Computed values

r²SCAN predicts that V substituting for Ti (site 1 of 2) in Ti3C2O in C2/m (1 in 18) has a density of electronic states g(E) within roughly 0.4 eV on either side of the Fermi level of 0.339 states/eV per atom.

r²SCAN predicts that the (101) surface plane of intermetallic La5In3 in I4/mcm, no. 140 (film thickness 5.5 Å) has a mean nearest-neighbour (NN) spacing of 3.215 Å, a film thickness measured between the outermost atomic centers of 4.026 Å and a smallest interatomic separation of 3.031 Å.